Simulation summary

compound  space group  method  electron effective mass [m₀]
BrI6Li  R-3m  HSE  0.19